Computed values

| formula | system | theory | remark | initial-state part of the O 1s shift (relative to O bonded to H and O in gaseous H2O2) [eV] |
|---|---|---|---|---|
| (101) surface of α-cristobalite SiO2 with a single-silanol density of 4.9 nm⁻² | O atom (in C7H12HfNO2; bonded to O and Hf) of the adsorbed product of the step O-Hf(C5H5)(NMe2)2* + H2O2 → O-Hf(C5H5)(NMe2)(OOH)* + HNMe2 (earlier: HfCp(NMe2)3 binds at O-H and loses NMe2 as HNMe2), adsorption density 0.61 nm⁻² | r2SCAN ΔSCF on r2SCAN+rVV10 geometries | not checked against measurements; the product may have lower forms | -0.38 |